ordered MgS0.6Se0.4 [Cm, #8] | MACE-MPA-0 (machine-learned potential) | volume per atom 24.8 A^3/atom